compound, symmetry, system, theory, remark, result
gaseous RhH(CO)4, -, name: tetracarbonylhydridorhodium, binary-encounter-Bethe (BEB) theory on G0W0 levels//ωB97X-D3(BJ), not checked against measurements, electron-impact ionisation rate coefficient for Maxwellian electrons at kT = 2 eV 4.6e-16 m³/s; electron-impact ionisation rate coefficient for Maxwellian electrons at kT = 3 eV 3.3e-15 m³/s; electron-impact ionisation rate coefficient for Maxwellian electrons at kT = 5 eV 2.1e-14 m³/s; electron-impact ionisation rate coefficient for Maxwellian electrons at kT = 10 eV 1.1e-13 m³/s
germanium, -, "zinc in an interstitial position, at the measured lattice, charge +1, spin 1/2, about Td symmetry, nucleus: Ge with 4 Ge at 2.44 to 2.45 Å, 10.11 Å from the atom with the most spin, mean of 12 alike", PBEsol on HSE06 geometries, probably depends on the cell's size, integrated spin magnetization in the atom's Voronoi volume 0.005 electrons
clean RuAl(110), -, "ordered monolayer of the alcohol C10H5F17O (R-OH → RO* + ½ H2, R = 1H,1H,2H,2H-perfluorodecyl), 2.28 molecules per nm², 2 per cell", optB88-vdW on rev-vdW-DF2 geometries, not checked against measurements; r2SCAN+rVV10's magnetism here may be an artefact; noisy by about 0.05 eV, bare-surface work function Φ_0 4.93 eV
amorphous 3:1:2 indium-gallium-zinc oxide, -, "O atom (bonded to 2 In and 1 Zn; 2.65 Å from the defect) at an O vacancy (charge +2; the missing O was bonded to 1 In, 1 Ga and 1 Zn; nearest metals Zn at 1.8 Å, Ga at 2.0 Å, In at 2.6 Å, In at 3.3 Å and In at 3.4 Å)", DFT-r2SCAN, such values missed their lab check; a learned potential made the glass; the structure isn't a minimum in HSE06, ¹⁷O quadrupole coupling constant (C_Q) 4.73 MHz; η (EFG) 0.43
carbon, No. 227, "tin substitutional neighboring an aluminum substitutional, charge 0, spin 1/2, about Cs symmetry, nucleus: Sn with 6 C at 1.95 to 2.42 Å and 1 Al at 2.32 Å, part of the defect, 2.13 Å from the atom with the most spin", r2SCAN on HSE06 geometries, -, integrated spin magnetization in the atom's Voronoi volume 0.017 electrons
single copper adatom on Al(111) whose surface layer is a quarter In, -, -, transition-state theory on RPBE, "not checked against measurements; the adatom is metastable, as it's lower once it enters or rearranges the surface; the added element's arrangement is assumed; the prefactor is assumed, and may be tenfold off", exchange frequency per pathway with a surface atom at 25 °C 1.2e+07 s⁻¹; exchange frequency per pathway with a surface atom at 100 °C 2.2e+08 s⁻¹; exchange frequency per pathway with a surface atom at 250 °C 6.2e+09 s⁻¹; exchange frequency per pathway with a surface atom at 400 °C 4.2e+10 s⁻¹
bixbyite diindium trioxide, No. 206, "vacancy on the indium sublattice neighboring substitutional nitrogen on the oxygen site, charge +1, spin 1/2, on the In site with 6 O at a mean 2.19 Å, about C1 symmetry, nucleus: In with 5 O at 2.09 to 2.24 Å, 3.45 Å from the atom with the most spin", DFT-HSE06, this charge is never the stable one; the isotropic part lacks core polarization, principal ¹¹⁵In hyperfine coupling constant of smallest magnitude 5.40 MHz; ¹¹⁵In A-tensor principal component (middle in magnitude) 5.57 MHz; ¹¹⁵In hyperfine A-tensor eigenvalue with the largest absolute value 8.23 MHz
"α-Al2O3 (surface orientation (1-102), no adsorbates)", -, "ordered monolayer of the alcohol C18H38O (R-OH → RO* + H*, R = octadecyl, H* on a surface anion), 4.11 molecules per nm², 1 per cell", rev-vdW-DF2, -, "gauche defect count of the molecular tails 0 per cell; average number of bonds between adsorbate and surface, N_b 1 per molecule; d(O_mol–Al_surf) 1.83 Å"
"initially bare Cu(110), then modified (added Cl: 8.4 per nm²)", -, "recoil ejection of CuCl from the surface, kick along the outward normal to the group CuCl as a whole with ligands that it shared with its neighbours, which has 7 Cu-Cu, 1 Cu-Cl and 2 Cl-Cu bonds to the surface and whose Cu lies 1.82 Å below the highest atom, 0.72 nm² cell at 0 K, one trajectory after a recoil of 5.587 eV", r2SCAN molecular dynamics, -, largest displacement of any substrate atom when the CuCl fragment breaks free of the surface 0.94 Å
gallium mononitride, -, "substitutional phosphorus on the nitrogen site neighboring substitutional calcium on the gallium site, charge 0, spin 1/2, about C3v symmetry, nucleus: N with 4 Ga at 1.95 to 1.97 Å, 3.13 Å from the atom with the most spin, mean of 3 alike", PBEsol on HSE06 geometries, -, a_iso(¹⁴N) 5.56 MHz; dipolar hyperfine coupling T of ¹⁴N (A∥ = A_iso + 2T) 3.30 MHz; C_Q(¹⁴N) 0.45 MHz; integrated spin magnetization in the atom's Voronoi volume 0.064 electrons
Si–N bond cleavage in Si(CH3)(OH)2-NHSiH3 (a cluster model of SiCN) by H3PO4 together with H3O⁺ in aqueous solution, -, "3 further explicit waters, etchant at 1 mol/L, its parts already together, associative path", LC-ωPBE-D3(BJ)/SMD//B3LYP-D4, this method missed its lab check; the change with temperature is unreliable; ωB97M-V's Si-N barriers are far below those from measured etch rates, lg(k/s⁻¹) per bond from Eyring theory at 80 °C and c(preassociated etchant) = 1 mol/L 5.0; lg(k/s⁻¹) per bond from Eyring theory at 160 °C and c(preassociated etchant) = 1 mol/L 4.2
aqueous-phase Ge–F scission of Ge(OH)3-F by HF, -, "3 further explicit waters, etchant at 1 mol/L, associative path", PBE0-D3(BJ)/SMD//B3LYP-D4, this method missed its lab check, "reactant-complex free energy at 25 °C, referenced to the free reactants 13.7 kJ mol⁻¹; Gibbs free energy of the first transition state (Ge-F bond formation and H transfer) relative to the separated reactants at 25 °C 25.4 kJ mol⁻¹; G_rel of the intermediate (adduct, 25 °C, separated reactants as reference) 3.2 kJ mol⁻¹; G_rel of transition state 2 (H transfer and Ge–F bond rupture, 25 °C, zero at the isolated reactants) 26.4 kJ mol⁻¹; ΔG of the product complex vs. separated reactants (25 °C) 13.5 kJ mol⁻¹"
amorphous Ga-Zn oxide (Ga:Zn = 2:1), -, "O atom (bonded to 2 Ga and 1 Zn; 2.47 Å from the defect) at an O vacancy holding one H (charge -1; as H on metal; the missing O was bonded to 3 Ga; nearest metals Ga at 1.7 Å, Ga at 1.8 Å, Ga at 2.2 Å, Zn at 2.9 Å and Ga at 3.1 Å)", HSE06 on r2SCAN geometries, such values missed their lab check; a learned potential made the glass; metals trap two of the electrons, ¹⁷O quadrupole coupling constant (C_Q) 5.06 MHz
α-cristobalite SiO2(101) surface with 4.9 single silanol groups per nm², -, "loss peak (mostly the antisymmetric Si-O stretch of O bonded to two Si) in the infrared difference spectrum (after less before, reacting groups only, field normal to the surface, 20 cm-1 line width) of the step O-SiMe3* + SiH2(NEt2)2 → O-SiH2(NEt2)* + SiMe3(NEt2) (earlier: SiMe3(NMe2) binds at O-H and loses NMe2 as HNMe2), 1.6 nm² cell", r2SCAN+rVV10, such values missed their lab check in r2SCAN+rVV10; the product may have lower forms, harmonic normal-mode frequency 1084 cm^-1
"(100) face of silicon, 2×1 reconstructed and covered with one hydrogen per dimer atom, after gaining 1.7 HCl units per square nanometer", -, "recoil ejection of H from the surface, kick along the outward normal to the H atom, which has 1 H-Si bond to the surface and lies 0.56 Å below the highest atom, 1.18 nm² cell at 0 K", PBEsol on r2SCAN geometries, the same calculation in r2SCAN missed its lab check on differences between elements' cohesive energies, "unrelaxed binding energy of H (cost of removal as a neutral atom, all atoms fixed) 3.50 eV"
amorphous In-Ga-Zn oxide (In:Ga:Zn = 3:2:1), -, "O atom (bonded to 3 In and 2 Zn at 2.09 to 2.48 Å), defect-free, quenched sample 5", r2SCAN with semicore states, such values missed their lab check; a learned potential made the glass, ¹⁷O quadrupole coupling constant (C_Q) -2.87 MHz
atomic I adsorbed on Ru(0001) precovered with 1.3 dmpd per nm², -, "1.59 nm² cell, dmpd: 2,4-dimethylpentadienyl", rev-vdW-DF2, this method missed its lab check on clean surfaces; the clean surface's cell may differ in width, adsorption energy difference from the bare surface (positive if weaker) 0.06 eV
α-quartz germanium(IV) oxide, -, "substitutional yttrium on the germanium site, charge 0, spin 1/2, about C1 symmetry, nucleus: Ge with 4 O at 1.74 Å, 3.69 Å from the atom with the most spin", PBEsol on HSE06 geometries, "a lower, rearranged state exists; the sign means little, as η is near 1", C_Q(⁷³Ge) 9.53 MHz
interstitial H near the interface of amorphous La2O3 on amorphous HfO2, -, "0.7 Å into the amorphous La2O3 from interface 1, bonded to 1 O at charge +1, bonded to 1 Hf + 2 La at charge -1", DFT-HSE06, one site in one model; a metastable level; its depth differs with its charge; this method missed its lab check; includes rebonding, optical (vertical) transition level ε_opt(0→+1) with respect to the valence band maximum of amorphous La2O3 -0.02 eV; relaxation energy after the vertical transition from charge 0 to +1 4.67 eV; ΔQ (+1/0) 16.7 amu^½ Å
amorphous 3:1:1 indium-gallium-zinc oxide, -, "O atom (bonded to 2 In and 2 Zn; to 2 In and 3 Zn without the defect; 3.54 Å from the defect) at interstitial H (charge +1; as a hydroxyl; nearest metals In at 2.4 Å, Zn at 2.5 Å, Zn at 2.6 Å, In at 2.6 Å and In at 2.6 Å)", LAK on r2SCAN geometries, such values missed their lab check; a learned potential made the glass, ¹⁷O quadrupole coupling constant (C_Q) 1.48 MHz
"surface reaction Si3H8* → SiH3SiH2SiH2* + H* over PtSi(011), Si-terminated, axes b < a < c, with a preadsorbed F density of 5.1 per nm²", -, 1.58 nm² cell, rev-vdW-DF2, not checked against measurements; it may split as it lands, "reaction energy E_rxn, non-interacting separate adsorbates 0.03 eV"
zinc-blende CdTe, F-43m, "Cl on Te's site next to interstitial H, charge 0, atom: Te with 4 Cd at 2.84 to 2.86 Å, 4.6 Å from the defect", PBEsol ΔSCF on r2SCAN geometries, "such values missed their lab check, which had only other elements", Te 3d core-electron binding energy shift (ΔCEBE) relative to the pristine lattice 0.07 eV
one Ca atom on free-standing monolayer 1H-WS2 with two neighbouring S vacancies in the upper face, -, at the transition state for passing through, r2SCAN+rVV10, -, sheet deformation energy 7.11 eV
Rh(acac)(CO)2* → Rh(CO)2* + acac* (acac = acetylacetonate) on Rh(111) with a preadsorbed CH3 layer of 6.4 per nm², -, "1.57 nm² cell, acac: acetylacetonate", rev-vdW-DF2, this method missed its lab check on clean surfaces' barriers; DFT didn't follow the whole path, "intrinsic activation energy of the surface step, from the adsorbed reactant 2.80 eV; coverage-induced shift of the transition-state energy from its clean-surface value, both relative to the gas phase 2.60 eV"
pre-reaction complex of the gas-phase protolysis InCl3 + H2O2 → In(OOH)Cl2 + HCl, -, singlet, ωB97M-V//ωB97X-D3(BJ), not checked against measurements, enthalpy at 298 K with respect to the infinitely separated reactants -73.9 kJ mol⁻¹
bare monoclinic HfO2(-111), -, "surface Hf atom (bonded to 6 O, and to O of the adsorbate; 1.3 Å below the adsorbate-free surface's top heavy atom) beside intact adsorbed EtCOOH, coverage 0.76 per nm²", HSE06 ΔSCF on r2SCAN+rVV10 geometries, "its lab check passed, but had no case like this; at best metastable, as a reacted form is lower; a bond of the surface opens; less sure for a transition metal in a compound", Hf 4f7/2 binding energy shift relative to the substrate peak 0.12 eV
the aqueous reaction HF + Ga(OH)2(NHGaF2(H2O))(H2O) → Ga(OH)2(NH2)(H2O) + GaF3(H2O), -, "undissociated molecules at 1 mol/L in pure water, no explicit solvent", ωB97M-V/C-PCM//B3LYP-D4, checked against only a few measurements, G(products) − G(reactants) at 25 °C -24.8 kJ mol⁻¹
AlCl3I* → AlCl2I* + Cl* on θ-CuAl2(101) (Al/Cu-terminated), -, -, rev-vdW-DF2, this method puts whole depositions too far uphill, "reaction energy E_rxn, non-interacting separate adsorbates -0.52 eV"
Pt2Al3, No. 164, "free-standing (01-12) nanofilm (thickness 0.85 nm), 12 atomic layers, 300 K, current along [2-1-10]", PBEsol + non-self-consistent spin-orbit coupling on rescaled r2SCAN geometries, not checked against measurements, width-normalised ballistic conductance for a chemical potential shift of -0.2 eV 5.42 G₀/nm; width-normalised ballistic conductance for a chemical potential shift of -0.1 eV 5.43 G₀/nm; width-normalised ballistic conductance for a chemical potential shift of +0.1 eV 5.15 G₀/nm; width-normalised ballistic conductance for a chemical potential shift of +0.2 eV 4.34 G₀/nm
"adsorbed C2H6 → adsorbed C2H5 + adsorbed H on η2-CuAl(001) with Al/Cu termination, lattice axes labelled so that b < c < a", -, -, RPBE//rev-vdW-DF2, -, energy of the activated complex relative to the reactant in the gas phase 1.68 eV
P diffusion along the coherent interface of Rh(111) with Ru(0001), -, "matched at 1:1 surface cells, rotated by 0°, Ru strained by -0.6% and -0.6%", DFT-r2SCAN, this method missed its lab check; an idealized interface, "diffusion activation energy along [-101], including any defect formation 1.93 eV; diffusion activation energy along [1-21], including any defect formation 1.93 eV; activation energy in the easiest direction minus the bulk value -0.14 eV; ΔQ + E_seg for the direction of lowest activation energy, with ΔQ = Q_gb − Q_bulk -0.17 eV"
aluminium nitride, -, "substitutional calcium on the aluminum site neighboring substitutional boron on the aluminum site, charge 0, spin 1/2, about Cs symmetry, nucleus: N with 4 Al at 1.87 to 1.89 Å, 2.9 Å from the atom with the most spin, mean of 2 alike", r2SCAN on HSE06 geometries, -, C_Q(¹⁴N) -0.27 MHz; integrated spin magnetization in the atom's Voronoi volume 0.048 electrons